First-principles data

Ni solute at the Σ9(114)[1-10] STGB in bcc Mo, one solute per 0.84 nm² of boundary area / RPBE (remark: the same calculation in r2SCAN missed its lab check) / solute segregation energy to the lowest-energy site from a substitutional site in bulk Mo (negative if bound): -1.28 eV